Calculated properties

- InAl2Sb3 (space group #119): HSE06 calculated minimum vertical band gap 1.495 eV
- YInTe2 (space group #166): HSE06 calculated minimum vertical band gap 1.377 eV
- Sr2PI (space group #164), in the unit cell of Ba2PI: HSE03 calculated minimum vertical band gap 2.145 eV
- LuAlTa2O8 (space group #44), in the unit cell of ScAlTa2O8: HSE06 calculated minimum vertical band gap 4.544 eV
- Ag2CdGeCl6 (space group #146): B3PW91 calculated minimum vertical band gap 4.236 eV
- NaCuMgSnSe4 (space group #82): PBEsol calculated minimum vertical band gap 0.369 eV
- MgV2O6 (space group #12), -2.4% (010) biaxial strain: r2SCANh calculated minimum vertical band gap 4.017 eV
- Sn3GeS2Se6 (space group P3m1), -0.8% biaxial strain in the (0001) plane: r2SCANh calculated minimum vertical band gap 1.121 eV
- SOI2 (space group #11): HSE06+D3(BJ) calculated minimum vertical band gap 2.104 eV
- Rb2ZnGeS4 (space group I-42m), on the lattice of Rb2ZnGeSe4: TM calculated minimum vertical band gap 2.736 eV
- SnSiO4 (space group #65): LDA calculated minimum vertical band gap 1.974 eV
- NaHf2N3 (space group #164): HSE06 calculated minimum vertical band gap 3.728 eV